With PET-OMAD-S (machine-learned potential), we obtain for the neutral point defect V(Pt) in ZrTa2Pt2Se10 in P-3m1, trigonal (45-atom cell, chemical potentials of the pure elements) (remark: doubtful: it includes the strain energy of another functional's geometry) a defect formation energy of 3.21 eV. With GAM, we obtain for the neutral point defect V(As) (site 1 of 5) in Ga8P3As5 in R3m, rhombohedral (48-atom cell, chemical potentials of the pure elements) (remark: doubtful: it includes the strain energy of another functional's geometry) a defect formation energy of 2.44 eV. With DFT (LDA), we obtain for the neutral point defect V(Sn) (next to 2 Ge, 1 Si and 1 Sn) in Sn3SiGe4 in Amm2, orthorhombic (32-atom cell, chemical potentials of the pure elements) (remark: doubtful: it includes the strain energy of another functional's geometry) a defect formation energy of 2.48 eV. With DFT-PBEsol, we obtain for a neutral Ru vacancy (site 2 of 4) in Ti2Ru4PtAl3 in R3m (30-atom cell, from the pure elements) a defect formation energy of 2.59 eV.